Computed values

According to DD-PBE0 on HSE06 geometries, a pair made of a lutetium-for-hafnium substitution and a lutetium-for-hafnium substitution in monoclinic HfO2 in P21/c (charge -1, spin 1/2, about C1 symmetry, nucleus: Lu with 7 O at 2.16 to 2.29 Å, part of the defect, 2.23 Å from the atom with the most spin) (remark: this charge is never the stable one) has a Voronoi spin population of the atom of -0.001 electrons.